Calculated properties

compound & space group & functional & crystal density [g/cm³] & energy above the lowest-energy combination of other phases [meV/atom] & density of states at the Fermi level [per eV per atom] \\
\hline
MgAu4Zn3 & Im-3m & r2SCAN & 13.08 & 18 & 0.22 \\